DFT results

formula & case & method & remark & mixing energy relative to isostructural BiSc3Se2Te4 and BiSc3Se2S4 sheets [meV atom⁻¹] \\
\hline
Sc3BiSe2TeS3 & sheet & LDA & doubtful: it includes the strain energy of another functional's geometry & -5.722 \\